Compound & Symmetry & System & Functional & Result \\
\hline
Pd4CuSn & C2/m & - & GGA-PBEsol & lowest ω$_{opt}$(Γ) (< 0 if imaginary) 77.08 cm-1 \\
Cd2SSe & Pmm2 & neutral Cd vacancy (site 6 of 6), 32-atom cell, from the pure elements & PET-OMat-S (machine-learned potential) & formation enthalpy 3.16 eV \\
CrIr$_5$ & Cmmm, No. 65 & - & r²SCAN & magnetization M 0.18 μB per atom \\
PdNiSb (110) surface & F$\bar{4}$3m, No. 216 & film thickness 4.1 Å & WC & density of states N(E) averaged over approximately E$_F$ ± 0.2 eV 0.838 states/eV per atom \\
Li4Ba4Bi3Sb & I4mm & - & HSE & cell volume per atom 32.1 A^3/atom \\
Na$_3$H$_2$I & - & (100)-oriented slab, ~9 Å thick, indexed on the ordered crystal's axes, outermost Na replaced by Rb & HSE & ionisation energy 4.20 eV \\
HfCo$_2$NiSi$_5$ & P3m1, No. 156 & - & rev-vdW-DF2 & density of states N(E) averaged over approximately E$_F$ ± 0.4 eV 0.380 states/eV per atom \\
Fe$_3$Co$_2$ & I4/mmm, No. 139 & - & PBEsol+DMFT & maximum long-time d-shell magnetic moment in the paramagnetic phase 2.369 μB; largest instantaneous d-shell magnetic moment 2.653 μB \\